Relaxed structures from a DFT study of CH3 adsorbed on Ru/Si-terminated CsCl-type RuSi(110) precovered with 8.2 CH3 per nm²

They can include metastable forms and reference structures, such as a clean host or a free molecule. Learned potentials proposed many of the starting structures, and made any amorphous part.

A slab (C9H27Ru32Si32), relaxed in rev-vdW-DF2 with the first 32 atoms held:
100
Lattice="10.1525 0 0 -3.3842 9.5719 0 0 0 22.5" pbc="T T F"
Ru 0.846 1.196 6
Si 3.384 1.196 6
Ru 5.922 1.196 6
Si 8.46 1.196 6
Si 0 3.59 6
Ru 2.538 3.59 6
Si 5.076 3.59 6
Ru 7.614 3.59 6
Ru -0.846 5.982 6
Si 1.692 5.982 6
Ru 4.23 5.982 6
Si 6.768 5.982 6
Si -1.692 8.375 6
Ru 0.846 8.375 6
Si 3.384 8.375 6
Ru 5.922 8.375 6
Si 0 0 8.072
Ru 2.538 0 8.072
Si 5.076 0 8.072
Ru 7.614 0 8.072
Ru -0.846 2.393 8.072
Si 1.692 2.393 8.072
Ru 4.23 2.393 8.072
Si 6.768 2.393 8.072
Si -1.692 4.786 8.072
Ru 0.846 4.786 8.072
Si 3.384 4.786 8.072
Ru 5.922 4.786 8.072
Ru -2.538 7.179 8.072
Si 0 7.179 8.072
Ru 2.538 7.179 8.072
Si 5.076 7.179 8.072
Ru 5.916 1.205 9.968
Ru 7.644 3.617 10.008
Ru 0.822 8.379 10.024
Ru 0.933 1.203 10.089
Si 8.425 1.231 10.132
Si 5.126 3.558 10.133
Ru 2.587 3.666 10.102
Ru -0.856 5.966 10.06
Si 3.454 1.156 10.235
Si 0.003 3.619 10.168
Si 6.801 6.005 10.187
Ru 4.216 6.101 10.168
Si 3.317 8.427 10.216
Ru 6.012 8.412 10.154
Si 1.641 6.072 10.269
Si -1.612 8.36 10.304
Ru 7.512 0.163 12.048
Ru 9.269 2.4 12.035
Ru 5.96 4.722 12.029
Si 1.737 2.411 12.082
Ru 4.394 2.358 12.095
Ru 0.855 4.729 12.207
Si 8.46 4.762 12.158
Si 3.294 4.864 12.199
Ru 2.444 7.327 12.192
Ru 2.561 0.067 12.291
Ru 7.629 7.122 12.264
Si 5.109 7.195 12.312
Si -3.294 9.499 12.3
Si 6.867 2.526 12.841
Si 5.12 0.11 13.011
Si 0.091 7.305 13.1
C 4.137 4.174 13.816
C 9.359 0.608 13.888
H 8.274 0.378 14.029
H 4.135 3.043 13.972
C 4.209 7.236 14.048
H 9.459 1.71 14.079
H 5.171 4.511 14.067
H 3.065 7.22 14.071
C 1.047 4.175 14.331
C 2.21 0.451 14.429
C 7.214 6.926 14.404
H 1.568 1.316 14.628
H 1.599 3.256 14.572
H 6.658 6.002 14.62
H 4.462 8.147 14.598
H 9.874 0.144 14.745
C 7.088 2.864 14.745
H 3.504 4.521 14.65
H 4.492 6.379 14.67
H 0.038 4.066 14.751
H 1.554 5.005 14.834
H 6.636 7.762 14.814
C 5.421 0.208 14.919
H 3.153 0.628 14.949
H 7.705 3.77 14.856
H -1.998 6.867 14.949
H -1.656 9.137 14.857
C 0.204 7.075 15.011
H 6.492 0.117 15.145
H 5.093 1.178 15.318
H 7.592 2.048 15.281
H 6.135 3.045 15.261
H -0.282 6.144 15.324
H 1.261 6.993 15.304
H 1.52 8.999 15.483
H -0.243 7.9 15.579

A slab (C9H27Ru32Si32), relaxed in rev-vdW-DF2 with the first 32 atoms held:
100
Lattice="10.1525 0 0 -3.3842 9.5719 0 0 0 22.5" pbc="T T F"
Ru 0.846 1.196 6
Si 3.384 1.196 6
Ru 5.922 1.196 6
Si 8.46 1.196 6
Si 0 3.59 6
Ru 2.538 3.59 6
Si 5.076 3.59 6
Ru 7.614 3.59 6
Ru -0.846 5.982 6
Si 1.692 5.982 6
Ru 4.23 5.982 6
Si 6.768 5.982 6
Si -1.692 8.375 6
Ru 0.846 8.375 6
Si 3.384 8.375 6
Ru 5.922 8.375 6
Si 0 0 8.072
Ru 2.538 0 8.072
Si 5.076 0 8.072
Ru 7.614 0 8.072
Ru -0.846 2.393 8.072
Si 1.692 2.393 8.072
Ru 4.23 2.393 8.072
Si 6.768 2.393 8.072
Si -1.692 4.786 8.072
Ru 0.846 4.786 8.072
Si 3.384 4.786 8.072
Ru 5.922 4.786 8.072
Ru -2.538 7.179 8.072
Si 0 7.179 8.072
Ru 2.538 7.179 8.072
Si 5.076 7.179 8.072
Ru 5.925 1.199 9.945
Ru 7.636 3.621 10.01
Ru -0.86 5.967 10.047
Ru 0.842 8.369 10.012
Ru 0.86 1.117 10.143
Si 8.434 1.25 10.127
Si 5.135 3.582 10.129
Ru 4.147 5.967 10.137
Si 3.454 1.175 10.205
Ru 2.499 3.542 10.178
Si 0.005 3.643 10.178
Si 6.815 6.007 10.175
Ru 5.896 8.322 10.167
Si 3.341 8.428 10.2
Si 1.643 6.076 10.259
Si -1.587 8.362 10.265
Ru 7.486 0.222 12.044
Ru 9.27 2.438 12.04
Ru 5.971 4.782 12.035
Ru 4.503 2.338 12.053
Ru 2.707 0.013 12.174
Ru 0.817 4.838 12.238
Si 3.26 4.836 12.2
Si 8.446 4.773 12.158
Ru -2.485 7.184 12.24
Ru 2.494 7.33 12.169
Si -3.294 9.48 12.198
Si 1.658 2.434 12.294
Si 5.112 7.178 12.301
Si 6.91 2.606 12.864
Si 5.146 0.08 12.974
Si 0.107 7.331 13.086
C 9.356 0.581 13.795
C 4.174 4.215 13.8
H 8.27 0.316 13.944
H 4.311 3.101 13.935
H 2.445 0.496 14.029
C 2.072 1.585 14.014
H 9.405 1.686 14.008
H 5.187 4.642 14.03
H 3.031 7.174 14.033
C 4.177 7.258 14.028
C 0.914 4.548 14.401
C 7.344 7.264 14.398
H 1.181 1.537 14.65
H 2.856 2.114 14.561
H 4.356 8.189 14.573
H 9.863 0.107 14.654
H 1.246 3.559 14.721
H 3.537 4.506 14.656
H 4.478 6.418 14.665
H 6.311 7.419 14.711
C 7.115 2.958 14.77
H -0.086 4.703 14.824
H 1.593 5.289 14.843
H 7.675 6.311 14.835
H -2.206 8.072 14.829
C 5.335 0.233 14.89
H 7.623 3.929 14.876
C 0.121 7.359 15.015
H 6.194 0.868 15.12
H 7.735 2.21 15.289
H 6.157 3.02 15.307
H 4.454 0.689 15.369
H -0.54 6.6 15.444
H 1.128 7.166 15.405
H -0.203 8.336 15.396
H 2.125 8.839 15.377

A slab (C9H27Ru32Si32), relaxed in rev-vdW-DF2 with the first 32 atoms held:
100
Lattice="10.1525 0 0 -3.3842 9.5719 0 0 0 22.5" pbc="T T F"
Ru 0.846 1.196 6
Si 3.384 1.196 6
Ru 5.922 1.196 6
Si 8.46 1.196 6
Si 0 3.59 6
Ru 2.538 3.59 6
Si 5.076 3.59 6
Ru 7.614 3.59 6
Ru -0.846 5.982 6
Si 1.692 5.982 6
Ru 4.23 5.982 6
Si 6.768 5.982 6
Si -1.692 8.375 6
Ru 0.846 8.375 6
Si 3.384 8.375 6
Ru 5.922 8.375 6
Si 0 0 8.072
Ru 2.538 0 8.072
Si 5.076 0 8.072
Ru 7.614 0 8.072
Ru -0.846 2.393 8.072
Si 1.692 2.393 8.072
Ru 4.23 2.393 8.072
Si 6.768 2.393 8.072
Si -1.692 4.786 8.072
Ru 0.846 4.786 8.072
Si 3.384 4.786 8.072
Ru 5.922 4.786 8.072
Ru -2.538 7.179 8.072
Si 0 7.179 8.072
Ru 2.538 7.179 8.072
Si 5.076 7.179 8.072
Ru 5.92 1.19 9.987
Ru 7.633 3.616 10.009
Ru 0.811 8.348 10.048
Ru 0.9 1.163 10.142
Si 5.102 3.547 10.146
Si 0.002 3.63 10.129
Ru -0.862 5.987 10.073
Ru 4.203 5.99 10.132
Ru 5.945 8.365 10.124
Si 3.457 1.147 10.235
Si 8.456 1.262 10.166
Ru 2.474 3.617 10.232
Si 6.756 5.972 10.168
Si 1.687 6.052 10.211
Si -1.677 8.382 10.223
Si 3.392 8.463 10.198
Ru -0.819 2.544 12.043
Ru 7.615 0.197 12.094
Ru 4.391 2.31 12.128
Ru 5.943 4.669 12.052
Si 8.38 4.753 12.136
Ru 2.582 7.369 12.135
Si 1.815 2.251 12.239
Si 3.287 4.868 12.18
Ru 7.59 7.089 12.189
Si 0.064 7.271 12.184
Ru 0.789 5.029 12.253
Si 5.122 7.145 12.313
Ru -0.789 9.525 12.265
Si -3.33 9.467 12.392
Si 6.891 2.471 12.888
Si 5.197 0.131 13.012
C 4.066 4.11 13.818
H 4.079 2.967 13.949
C 1.058 2.804 13.95
H -0.05 2.97 14.027
C 4.155 7.144 14.036
H 8.202 0.24 14.064
C 9.326 0.167 14.102
H 5.087 4.447 14.114
H 3.017 7.208 14.059
C 0.61 5.815 14.307
C 2.467 0.031 14.439
H 1.515 3.684 14.406
C 7.512 6.744 14.357
H 9.62 1.089 14.608
H 1.281 1.948 14.598
H 4.372 6.234 14.599
H 0.214 6.812 14.555
H 4.449 8 14.641
H 3.41 4.411 14.655
H -1.959 5.943 14.67
H 6.513 6.465 14.714
H 6.164 8.878 14.749
H 1.431 0.036 14.789
H 2.966 0.93 14.822
C 7.039 2.776 14.798
H -0.065 5.093 14.792
H 1.61 5.756 14.766
H -2.325 7.661 14.864
H -0.432 8.733 14.892
C 2.038 9.56 14.928
H 7.462 3.777 14.969
H 6.486 0.035 15.197
H 7.699 2.045 15.287
H 6.066 2.728 15.309
H 1.645 8.604 15.306
H 4.913 0.794 15.473

A slab (C9H27Ru32Si32), relaxed in rev-vdW-DF2 with the first 32 atoms held:
100
Lattice="10.1525 0 0 -3.3842 9.5719 0 0 0 22.5" pbc="T T F"
Ru 0.846 1.196 6
Si 3.384 1.196 6
Ru 5.922 1.196 6
Si 8.46 1.196 6
Si 0 3.59 6
Ru 2.538 3.59 6
Si 5.076 3.59 6
Ru 7.614 3.59 6
Ru -0.846 5.982 6
Si 1.692 5.982 6
Ru 4.23 5.982 6
Si 6.768 5.982 6
Si -1.692 8.375 6
Ru 0.846 8.375 6
Si 3.384 8.375 6
Ru 5.922 8.375 6
Si 0 0 8.072
Ru 2.538 0 8.072
Si 5.076 0 8.072
Ru 7.614 0 8.072
Ru -0.846 2.393 8.072
Si 1.692 2.393 8.072
Ru 4.23 2.393 8.072
Si 6.768 2.393 8.072
Si -1.692 4.786 8.072
Ru 0.846 4.786 8.072
Si 3.384 4.786 8.072
Ru 5.922 4.786 8.072
Ru -2.538 7.179 8.072
Si 0 7.179 8.072
Ru 2.538 7.179 8.072
Si 5.076 7.179 8.072
Ru 5.925 1.199 9.963
Ru 7.638 3.585 10.02
Ru -0.817 5.986 10.037
Ru 0.839 8.345 9.997
Si 3.413 1.153 10.143
Ru 0.814 1.297 10.127
Ru 4.295 5.991 10.12
Si -1.705 8.337 10.114
Si 3.351 8.418 10.139
Si 5.115 3.529 10.204
Ru 2.539 3.645 10.176
Si 6.827 5.873 10.213
Si 1.666 5.971 10.177
Ru 5.92 8.456 10.188
Si 8.4 1.247 10.259
Si -0.073 3.607 10.294
Ru 2.501 7.25 12.037
Ru -0.842 9.487 11.985
Ru 7.379 0.09 12.115
Ru 4.318 2.199 12.067
Ru -2.476 7.11 12.091
Si 5.181 7.086 12.117
Si 0.045 7.195 12.13
Ru 5.962 4.643 12.15
Ru 0.808 4.845 12.25
Si 10.09 0.044 12.285
Ru 9.251 2.369 12.308
Si 1.626 2.468 12.334
Si 3.328 4.817 12.31
Si 1.536 9.436 12.867
Si 6.731 2.345 13.024
Si 8.36 4.777 13.031
C 4.314 7.789 13.718
H 4.279 8.923 13.904
C 2.543 2.083 14.001
H 3.67 2.118 13.989
C 4.274 4.782 14.025
H 5.42 4.771 14.023
H 3.269 7.425 13.954
H 7.414 7.6 13.985
C -2.934 8.725 13.966
H 2.326 1.096 14.425
C 1.04 5.02 14.419
H -2.04 9.156 14.435
C -0.7 1.998 14.459
H 4.03 3.892 14.605
H 4.036 5.659 14.635
H 4.897 7.442 14.59
H 2.238 2.852 14.728
H 6.395 8.831 14.686
H 8.838 1.143 14.765
H 0.331 1.788 14.758
H 2.082 5.035 14.751
H 0.582 5.946 14.786
C 1.343 9.138 14.775
C 6.453 2.314 14.935
H 0.536 4.171 14.895
C 8.181 5.25 14.909
H 0.72 8.244 14.936
H 9.11 2.865 15.029
H 7.116 5.405 15.141
H -1.454 6.207 15.074
H 5.383 2.37 15.175
H 4.256 0.408 15.301
H 2.313 8.958 15.264
H 6.833 1.382 15.377
H 6.948 3.148 15.446
H -1.562 4.543 15.644

A slab (C9H27Ru32Si32), relaxed in rev-vdW-DF2 with the first 32 atoms held:
100
Lattice="10.1525 0 0 -3.3842 9.5719 0 0 0 22.5" pbc="T T F"
Ru 0.846 1.196 6
Si 3.384 1.196 6
Ru 5.922 1.196 6
Si 8.46 1.196 6
Si 0 3.59 6
Ru 2.538 3.59 6
Si 5.076 3.59 6
Ru 7.614 3.59 6
Ru -0.846 5.982 6
Si 1.692 5.982 6
Ru 4.23 5.982 6
Si 6.768 5.982 6
Si -1.692 8.375 6
Ru 0.846 8.375 6
Si 3.384 8.375 6
Ru 5.922 8.375 6
Si 0 0 8.072
Ru 2.538 0 8.072
Si 5.076 0 8.072
Ru 7.614 0 8.072
Ru -0.846 2.393 8.072
Si 1.692 2.393 8.072
Ru 4.23 2.393 8.072
Si 6.768 2.393 8.072
Si -1.692 4.786 8.072
Ru 0.846 4.786 8.072
Si 3.384 4.786 8.072
Ru 5.922 4.786 8.072
Ru -2.538 7.179 8.072
Si 0 7.179 8.072
Ru 2.538 7.179 8.072
Si 5.076 7.179 8.072
Ru 5.908 1.192 10.037
Ru 7.624 3.584 9.982
Ru -0.833 6.007 10.007
Ru 0.81 8.381 10.043
Ru 0.878 1.223 10.113
Ru 2.624 3.571 10.077
Si 6.795 5.923 10.144
Si 1.711 6.011 10.126
Ru 5.876 8.412 10.081
Si 8.401 1.255 10.243
Si -0.029 3.615 10.158
Ru 4.254 5.993 10.203
Si -1.683 8.377 10.168
Si 3.438 1.191 10.302
Si 5.13 3.525 10.27
Si 3.329 8.462 10.253
Ru 0.865 4.827 12
Ru 7.625 7.087 12.03
Si 0.006 0.012 12.078
Ru 9.249 2.54 12.126
Ru 6.118 4.684 12.123
Si -0.056 7.168 12.12
Ru 2.429 7.26 12.12
Si 5.006 7.278 12.195
Ru -0.911 9.511 12.232
Ru 7.676 0.051 12.257
Ru 4.209 2.401 12.323
Si 3.441 4.75 12.285
Si 1.647 2.321 12.456
Si -1.546 4.895 12.851
Si 5.155 0.024 13.093
Si 6.775 2.411 13.071
C 5.844 6.528 13.787
H 5.925 5.398 13.948
C 2.842 5.601 13.964
H 2.667 6.727 14.02
H 6.854 6.943 14.049
H -0.473 2.423 14.087
C 0.66 2.49 14.137
H 1.924 5.152 14.376
C -1.249 9.22 14.381
C 4.911 9.34 14.36
C 3.936 2.764 14.466
H 5.958 9.052 14.525
H 5.218 6.844 14.638
H 2.905 2.996 14.746
H 0.847 3.438 14.654
C -1.306 5.231 14.748
H 3.636 5.447 14.71
H -0.72 8.332 14.744
H -2.303 9.101 14.664
H 0.928 1.652 14.793
H 4.562 3.604 14.782
H 4.288 8.552 14.799
H 2.536 0.531 14.889
H 8.13 0.691 14.917
H -0.592 6.062 14.872
H 4.248 1.886 15.034
C 6.93 2.646 14.984
C 1.738 9.188 14.981
H 1.515 8.116 15.096
H 7.91 5.526 15.246
H 7.977 2.598 15.313
H 6.553 3.638 15.27
H -0.912 4.364 15.294
H 2.714 9.373 15.442
H 4.37 0.152 15.571
H 6.364 1.903 15.56

A slab (C8H24Ru32Si32), relaxed in rev-vdW-DF2 with the first 32 atoms held:
96
Lattice="10.1525 0 0 -3.3842 9.5719 0 0 0 22.5" pbc="T T F"
Ru 0.846 1.196 6
Si 3.384 1.196 6
Ru 5.922 1.196 6
Si 8.46 1.196 6
Si 0 3.59 6
Ru 2.538 3.59 6
Si 5.076 3.59 6
Ru 7.614 3.59 6
Ru -0.846 5.982 6
Si 1.692 5.982 6
Ru 4.23 5.982 6
Si 6.768 5.982 6
Si -1.692 8.375 6
Ru 0.846 8.375 6
Si 3.384 8.375 6
Ru 5.922 8.375 6
Si 0 0 8.072
Ru 2.538 0 8.072
Si 5.076 0 8.072
Ru 7.614 0 8.072
Ru -0.846 2.393 8.072
Si 1.692 2.393 8.072
Ru 4.23 2.393 8.072
Si 6.768 2.393 8.072
Si -1.692 4.786 8.072
Ru 0.846 4.786 8.072
Si 3.384 4.786 8.072
Ru 5.922 4.786 8.072
Ru -2.538 7.179 8.072
Si 0 7.179 8.072
Ru 2.538 7.179 8.072
Si 5.076 7.179 8.072
Ru 5.918 1.21 9.979
Ru 7.656 3.609 10.026
Ru 0.828 8.375 10.017
Ru 0.914 1.201 10.098
Si 8.435 1.233 10.146
Ru 2.602 3.634 10.114
Ru -0.884 5.993 10.057
Ru 4.244 6.078 10.099
Ru 5.999 8.421 10.147
Si 3.452 1.148 10.236
Si 0.006 3.615 10.157
Si 5.112 3.552 10.15
Si 1.66 6.035 10.201
Si 6.775 5.993 10.164
Si 3.333 8.421 10.201
Si -1.62 8.356 10.278
Ru 5.929 4.75 12.035
Ru 7.502 0.166 12.054
Ru 4.346 2.343 12.12
Si 1.671 2.371 12.098
Ru 9.259 2.41 12.092
Ru 0.848 4.791 12.093
Ru 2.484 7.268 12.135
Si 8.472 4.737 12.174
Ru 7.6 7.091 12.232
Ru 2.567 0.017 12.277
Si 3.375 4.732 12.291
Si 5.071 7.165 12.329
Si -3.293 9.46 12.276
Si 6.766 2.504 12.829
Si 0.056 7.194 12.922
Si 5.109 0.036 12.985
C 9.309 0.604 13.825
H 8.23 0.332 13.991
H 9.375 1.715 14.042
H 3.796 2.86 14.095
C 3.509 3.957 14.1
H 3.093 7.187 14.094
C 4.227 7.168 14.086
C 2.214 0.377 14.423
C 7.238 6.844 14.38
H 1.542 1.222 14.628
H 2.526 3.974 14.599
H 6.63 5.953 14.596
H 9.846 0.164 14.682
C 6.912 2.869 14.73
H 4.26 4.443 14.735
H 4.496 6.28 14.668
H 4.515 8.056 14.657
C 0.296 6.634 14.771
H 6.718 7.708 14.814
C 5.376 0.038 14.902
H 3.154 0.599 14.93
H 7.506 3.784 14.876
H -0.171 5.651 14.942
H -1.966 6.717 14.902
H -1.602 9.042 14.866
H 1.366 6.535 15.003
H 3.056 9.482 15.145
H 5.93 3.022 15.202
H 7.413 2.054 15.273
H 5.061 0.99 15.351
H 1.441 8.805 15.403
H -0.143 7.347 15.487
